Calculated properties

With LDA, we obtain for HgGeN2 in P-6m2 (on the lattice of HgSiN2) an average Fermi velocity of 3.685 10⁵ m/s. With LAK, we obtain for AgMo in Cmmm (remark: doubtful) an average Fermi velocity of 5.273 10⁵ m/s. Calculations on Co₃Pd in Cmmm with LDA yield an average Fermi velocity of 2.746 10⁵ m/s, an electron spin polarization in an energy window around E_F of -76.49 % and a maximum local spin moment of 1.770 μ_B. With PBE, we obtain for Sn₂CdCa in P4/mmm (remark: doubtful) an average Fermi velocity of 7.028 10⁵ m/s. Calculations on NbTaAsP in Imm2 (at 10 GPa) with PBE (remark: doubtful) yield an average Fermi velocity of 3.293 10⁵ m/s. With PBE, we obtain for SiSn in P6₃/mmc (remark: doubtful) an average Fermi velocity of 9.800 10⁵ m/s. With PBEsol, we obtain for PdCoMn₂ in P4/mmm (+1% uniaxial strain along [001]) an average Fermi velocity of 3.281 10⁵ m/s, an electron spin polarization in an energy window around E_F of 51.71 %, a maximum local spin moment of 3.446 μ_B, a ΔE vs. the undeformed cell of 0.462 meV/atom and a longitudinal stress in uniaxial tension (+) or compression (−) of 1.189 GPa. Calculations on LiNiO2 in C2/m with PBEsol yield an average Fermi velocity of 1.446 10⁵ m/s and a maximum local spin moment of 0.699 μ_B. Calculations on AlPdAg₂ in P3m1 (at 2.5 GPa) with r2SCAN (remark: doubtful) yield an average Fermi velocity of 7.898 10⁵ m/s. Calculations on VTiSi2 in Cmmm (on the lattice of HfTiSi2) with PBE (remark: doubtful) yield an average Fermi velocity of 2.656 10⁵ m/s. With PBEsol, we obtain for CuNi in P6̄m2 an average Fermi velocity of 3.553 10⁵ m/s. With WC, we obtain for SnAuCuAg in F4̄3m an average Fermi velocity of 11.24 10⁵ m/s. With rev-vdW-DF2, we obtain for LiIr in P-6m2 (+6.75% shear strain between [0001] and [11-20]) (remark: doubtful) an average Fermi velocity of 4.922 10⁵ m/s. With WC, we obtain for CoCu2Ti in P4mm an average Fermi velocity of 2.654 10⁵ m/s. Calculations on β1-trinickel silicide with vdW-DF-C09 yield an average Fermi velocity of 1.682 10⁵ m/s, a VRH shear modulus G of 110.4 GPa, a polycrystalline Young's modulus (Hill) of 285.6 GPa, a C11 of 330.4 GPa, a C12 of 179.7 GPa and a C44 of 142.7 GPa. In experiments on it, the Young's modulus is 139.3 GPa. Calculations on CuInS2 in R-3m with PBEsol yield an average Fermi velocity of 3.911 10⁵ m/s.